Calculated properties

Compound; Space group; Theory; Calculated electronic band gap [eV]
Tc₅RuSb; #123; r²SCAN; 0.00
MnGaSi; #129; r²SCAN; 0.00